DFT results

- gas-phase reaction MoOF4 + SiH(OSiH3)3 → MoH(O)F3 + SiF(OSiH3)3, second reactant: a molecular model of a hydride; surface modeled: silica: ωB97X-D3(BJ) Si–F internuclear separation for the new bond in the second-listed product 1.58 Å, Mayer bond order of the new Si-F bond in the second product 1.22, Hirshfeld partial charge on Si at the reaction center of the second product 0.63 e
- atomic neon (one atom) on a free-standing pristine two-layer sheet of hexagonal SiO2: rev-vdW-DF2 on r²SCAN+rVV10 geometries (remark: r2SCAN+rVV10 missed its lab check on the few such cases measured; partly strain, at r2SCAN+rVV10's lattice constant) relative energy of the membrane-crossing TS (free gas + sheet = 0) 0.254 eV, energy barrier Eb for crossing the membrane from the physisorption well 0.296 eV, maximum energy along the penetration path relative to the in-pore well 0.324 eV
- vacancy-compensated Ba-doped Pca2₁ ZrO2, Ba on 6.25% of cation sites and vacancies on 3.12% of O sites, (001) film, +2% biaxial strain, one Zr30Ba2O62 SQS: r²SCAN+rVV10 (remark: not checked against measurements) direction-averaged clamped-strain static permittivity 29.6, film k value (static, out-of-plane, fixed strain) 32.9, mean electronic dielectric constant 4.95, static relative permittivity εr along the long axis a at constant strain 25.3, strain-clamped static dielectric constant εbb 30.6, ε33^S (static, polar axis c) 32.9
- a-Al2O3 with an OH site density of 7.2 sites/nm², dicarbonyl(methylcyclopentadienyl)(nitrosyl)molybdenum adsorbed on a full inhibitor layer of acetylacetone (enol) (bound by Hacac + OH* → C5H7O2* + H2O; 3.6 per nm²), less one molecule per cell,, 1.11 nm² supercell: transition-state theory on rev-vdW-DF2//r²SCAN+rVV10 (remark: not checked against measurements; one patch of a glass that a learned potential made; the slab has a lower form; with estimated vibrations) log10 of the rate constant for non-dissociative desorption in s⁻¹ at 150 °C 12.3
- Si(100)-(2×1):H with one H per dimer atom, etch step (*O)(*Si)(*SiH)SiF + HF(g) + H2O(g) → (*Si)(*SiH)SiF2···*OH + H2O(g) (HF adding across the Si-O back bond, with H2O as the proton's relay; O inserted in one of its back bonds), 1.18 nm² surface cell: RPBE//r²SCAN+rVV10 (remark: r2SCAN+rVV10 missed its lab check on barriers) activation energy from the adsorbed state 0.87 eV, transition-state energy relative to the separated reactants 0.59 eV, reverse barrier from the adsorbed products 0.21 eV
- H-passivated Si0.5Ge0.5(100)-2×1 surface with one H atom per dimer atom, band of the bend of GeH bonded to Ge and two Si (2 modes per cell) at the reacting site after the step Si-H* + HfCl4 → Si-HfCl3* + HCl, cell area 1.2 nm²: rev-vdW-DF2 (remark: not checked against measurements; one random arrangement of the alloy; the product may have lower forms) IR intensity per cell with the field normal to the surface 0.7 km/mol
- initially clean AlN(10-10) with 1.1 adsorbed HBr molecules per nm², 0.93 nm² surface cell: r²SCAN+rVV10 mean net atomic charge (Bader) of added Br with 1 Al neighbours -0.83 e, average Br–Al bond length of added Br bonded to 1 Al 2.307 Å
- NbF4 + SiH3F abstraction channel of the gas-phase NbF5 + SiH3 reaction: transition-state theory with Eckart tunneling on PBE0-D3(BJ)//ωB97X-D3(BJ) (remark: not checked against measurements; overstated, as the saddle lies below the reactants) log₁₀ of the rate coefficient in cm³ molecule⁻¹ s⁻¹ at 100 °C in the high-pressure limit -13.4, log₁₀ of the rate coefficient in cm³ molecule⁻¹ s⁻¹ at 200 °C in the high-pressure limit -13.3, log₁₀ of the rate coefficient in cm³ molecule⁻¹ s⁻¹ at 300 °C in the high-pressure limit -13.3, log₁₀ of the rate coefficient in cm³ molecule⁻¹ s⁻¹ at 400 °C in the high-pressure limit -13.2
- hydroxylated m-HfO2(-111) with 2.3 terminal and 2.3 bridging OH groups per nm², band of the bend of OH bonded to two Hf (the 3rd highest in wavenumber of 5 such; one mode per cell) at the reacting site after the step O-H* + HfI4 → O-HfI3* + HI, cell area 1.3 nm²: PBEsol (remark: such values missed their lab check in r2SCAN+rVV10; the product may have lower forms) wave number (harmonic) 1052 1/cm
- amorphous InGaZnO4 with 6.9 OH per nm², reaction O-[C3H9Si]* + HfCl4 → O-HfCl3* + [C3H9Si]Cl at a full inhibitor layer of (dimethylamino)trimethylsilane (bound by SiMe3(NMe2) + H* → SiC3H9* + C2H7N; 3.4 per nm²), 1.16 nm² cell, gas at 10 Pa: transition-state theory on HSE06-D3(BJ)//r²SCAN+rVV10 (remark: not checked against measurements; one patch of a glass that a learned potential made; the slab has a lower form; with estimated vibrations) log10 of the rate constant from the adsorbed state in s⁻¹ at 250 °C -7.4
- wz-GaN with a cation-site B concentration of 4.17%, (0001) film, -3% epitaxial strain, one Ga46B2N48 SQS supercell, single-domain state: r2SCAN (remark: not checked against measurements) piezoelectric coefficient e33 0.33 C/m², piezoelectric coefficient e31 -0.69 C/m², piezoelectric coefficient e15 -0.43 C/m², thin-film piezoelectric stress constant e31,f (clamped) -0.76 C/m²
- ZrC (Fm-3m), dissolved Ru, rich limits set by the pure elements or spontaneous vacancies, ignoring other compounds: RPBE on r²SCAN geometries (remark: not checked against measurements) equilibrium activation energy for diffusion by the interstitial mechanism, relative to its most stable site (Zr-rich limit) 4.96 eV, equilibrium activation energy for diffusion by the interstitial mechanism, relative to its most stable site (C-rich limit) 5.83 eV
- gas-phase reaction SnH3(OEt) → SnH2(OEt) + H: CCSD(T)//PBE0-D3(BJ) bond dissociation enthalpy at 298 K 313.4 kJ mol⁻¹
- Al(CH3CH(CH2)CH3)I* → AlI* + CH3CH(CH2)CH3* on the Al-terminated γ-TiAl(110) surface: harmonic transition-state theory on RPBE//rev-vdW-DF2 200 °C forward rate constant, log10(k/s⁻¹) 8.0, 300 °C forward rate constant, log10(k/s⁻¹) 8.8, 400 °C forward rate constant, log10(k/s⁻¹) 9.3, log10 of the reverse rate constant in s⁻¹ at 300 °C, per site at unit coverages 10.1
- the reaction MoF5* + AlH2* → MoF4* + AlH2F* on Mo(110): harmonic transition-state theory on optB88-vdW//rev-vdW-DF2 (remark: the same calculation in rev-vdW-DF2 missed its lab check on barriers) log10 of the forward reaction rate per site in s⁻¹ at unit coverages and 200 °C 8.7, log10 of the forward reaction rate per site in s⁻¹ at unit coverages and 300 °C 9.2, log10 of the forward reaction rate per site in s⁻¹ at unit coverages and 400 °C 9.5, log10 of the reverse rate constant in s⁻¹ at 300 °C, per site at unit coverages -3.0
- aqueous oxidation of the Si-Si bond of SiH2(OH)-SiH2CH3 (a cluster model of carbon-doped silicon) by H2O2, explicit solvation by 3 extra waters, 1 molar etchant, oxidation in more than one elementary step: PBE0-D3(BJ)/SMD//B3LYP-D4 (remark: this method missed its lab check; the change with temperature is unreliable) common logarithm of the transition-state theory (TST) rate per bond per second in 1 molar etchant at 80 °C -3.3
- indium zinc oxide (amorphous, 1 In per 3 Zn), O atom (bonded to 3 In and 1 Zn at 1.99 to 2.36 Å), defect-free, melt-quenched sample 4: LAK on r²SCAN geometries (remark: such values missed their lab check; a learned potential made the glass; the sign means little, as η is near 1) ¹⁷O NMR quadrupolar coupling parameter C_Q -1.98 MHz
- hafnium(IV) silicate (I41/amd, no. 141), Mo interstitial defect: DD-RSH-CAM (remark: a lower state may be missing; this method missed its lab check on levels) zero-phonon line for electron capture in charge state +3 4.68 eV, Franck–Condon shift for electron capture at charge +3 1.08 eV, mean phonon energy of the q → q − 1 electron-capture transition with q = +3 79 meV, lower bound on the Huang–Rhys factor S for electron capture in charge state +3 13.6, classical barrier for electron capture by multiphonon emission at a center of charge +3 2.99 eV, emission peak energy for radiative electron capture in charge state +3 3.60 eV
- RuO(C6H6)(ads) → RuO(ads) + C6H6(ads) on Ru(0001): harmonic transition-state theory on r²SCAN+rVV10//rev-vdW-DF2 (remark: the same calculation in rev-vdW-DF2 missed its lab check on barriers) 200 °C forward rate constant, log10(k/s⁻¹) 9.9, 300 °C forward rate constant, log10(k/s⁻¹) 10.4, 400 °C forward rate constant, log10(k/s⁻¹) 10.8, log10 of the reverse rate constant in s⁻¹ at 300 °C, per site at unit coverages 6.0
- a-InGaZnO (In:Ga:Zn = 2:1:1), O atom (bonded to 1 In, 1 Ga and 1 Zn at 1.84 to 2.05 Å), defect-free, melt-quenched sample 3: r2SCAN (remark: such values missed their lab check; a learned potential made the glass) ¹⁷O NMR quadrupolar coupling parameter C_Q 4.45 MHz, asymmetry ηQ of the quadrupole coupling tensor 0.29
- amorphous WO3 with 4.1 OH per nm² (a model of tungsten's native oxide), reaction O-H* + Ru(tmm)(CO)3 → O-Ru(CO)3(tmm·H)* (Ru(tmm)(CO)3 = tricarbonyl(trimethylenemethane)ruthenium) at a full inhibitor layer of acetic acid (bound by AcOH + OH* → C2H3O2* + H2O; 3.4 per nm²), less one molecule per cell,, 1.46 nm² cell, gas at 10 Pa: transition-state theory on optB88-vdW//r²SCAN+rVV10 (remark: not checked against measurements; from a constrained structure, not a true saddle; one patch of a glass that a learned potential made; the product can fall back, so it assumes a further step that takes 1 s; with estimated vibrations) log10(r_net / s⁻¹) per site at 150 °C, competing reactions neglected -4.6, log10(r_net / s⁻¹) per site at 250 °C, competing reactions neglected -6.4, log10(r_net / s⁻¹) per site at 350 °C, competing reactions neglected -7.6
- a stack of α-In2Se3-type Ga2Se3 (fourfold side down), α-In2Se3-type Ga2Se3 (fourfold side up) and α-In2Se3-type Ga2Se3 (fourfold side down) (bottom to top) in AbBcA BaCcB CaAbC stacking, sites lettered from the bottom, anions in capitals: HSE06 on r²SCAN+rVV10 geometries (remark: not checked against measurements) E_VBM − E_vac(top) at 0.32 of the way from Γ to M -6.590 eV, contribution of layer 1 from the bottom to the valence band maximum 67 %, contribution of layer 2 from the bottom to the valence band maximum 33 %, contribution of layer 3 from the bottom to the valence band maximum 0.00 %, vacuum-aligned CBM at the Gamma point (top-side vacuum reference) -4.995 eV, share of the CBM partial charge density in layer 1 from the bottom 15 %
- splitting of chemisorbed CH3C(CH2)CH3 into adsorbed CH3C(CH2)CH2 and a hydrogen adatom on Si-terminated Mo3Si(110): RPBE//rev-vdW-DF2 Ea,app (from the gas-phase reactant) 0.93 eV
- dehydrated amorphous SiO2 with strained, exposed Si sites and 1.4 free OH/nm², O atom (bonded to H and C; accepting an H bond from O, donating an H bond to O) of intact adsorbed tBuCOOH, surface coverage 0.69 nm⁻²: r²SCAN on r²SCAN+rVV10 geometries (remark: one small patch, and a learned potential made the glass; the surface is metastable, as it has a lower form; at best metastable, as a reacted form is lower) ground-state partial charge on O from Bader analysis -1.24 e, net Bader charge of the core-ionized oxygen atom, core-hole charge included -0.72 e, number of electrons gained by the adsorbate on core-hole formation from Bader analysis, which overestimates the charge transfer 0.15
- the gas-phase reaction SiH2(NMe2)2 → SiH(NMe2)2 + H: a collision-limit estimate on CCSD(T)//PBE0-D3(BJ) (remark: not checked against measurements) log₁₀ of the upper-bound high-pressure-limit rate coefficient in s⁻¹ at 200 °C -25.6, log₁₀ of the upper-bound high-pressure-limit rate coefficient in s⁻¹ at 300 °C -18.1, log₁₀ of the upper-bound high-pressure-limit rate coefficient in s⁻¹ at 400 °C -12.8
- an O vacancy holding one H in amorphous In-Zn oxide (In:Zn = 1:1), charge -1, with H bonded to In at 1.95 Å, In at 2.07 Å, and 2.81 Å from the nearest O: r2SCAN (remark: a learned potential made the glass; this method's wavenumbers just missed their lab check) highest harmonic wavenumber of H 1171 1/cm, Bader charge of the hydrogen atom -0.49 e
- As(NH2)⁺ + NH2 + 2e⁻ channel in electron ionization of gas-phase As(NH2)2: ωB97M-V//ωB97X-D3(BJ) (remark: not checked against measurements) thermodynamic threshold (T = 0 K) 10.28 eV
- gaseous tBuBr, name: tert-butyl bromide: ωB97M-V//ωB97X-D3(BJ) ionization energy without geometry relaxation 9.86 eV
- an interstitial H2 molecule in amorphous Ga-Zn oxide (Ga:Zn = 1:2): r2SCAN (remark: a learned potential made the glass; not checked against measurements) spread (1σ) over sites adjacent to voids in the lowest elementary-step barrier for H2 cleavage into one cation-bound H and a hydroxyl at charge 0 0.21 eV, H2 migration barrier standard deviation (lowest single hop per site, over sites next to voids, defect charge 0) 0.32 eV
- gaseous AlHBr2, name: dibromohydridoaluminium: binary-encounter-Bethe (BEB) theory on Hartree-Fock orbitals with an ωB97M-V threshold (remark: not checked against measurements) peak electron-impact total ionization cross section (TICS) 11.0 Å², electron energy at the ionization cross section maximum 60 eV
- O-site F in amorphous Ga-Zn mixed oxide ([Ga]:[Zn] = 1:5), original O-site coordination: 1 Ga + 3 Zn at 1.82, 1.96, 2.02 and 2.38 Å, respectively: HSE06 (remark: a learned potential made the glass; not checked against measurements; one site in one model) V_O filling energy per ½F2 (charge 0 vacant, +1 occupied, εF at the CBM, negative if energy is released) -3.73 eV, V_O filling energy per ½F2 (charge +2 vacant, +1 occupied, εF at the CBM, negative if energy is released) -5.23 eV
- gas-phase reaction GeCl2(NH2)2 → GeCl(NH2)2 + Cl: a collision-limit estimate on CCSD(T)//PBE0-D3(BJ) (remark: not checked against measurements) log₁₀ of the upper-bound high-pressure-limit rate coefficient in s⁻¹ at 200 °C -26.9, log₁₀ of the upper-bound high-pressure-limit rate coefficient in s⁻¹ at 300 °C -19.1, log₁₀ of the upper-bound high-pressure-limit rate coefficient in s⁻¹ at 400 °C -13.7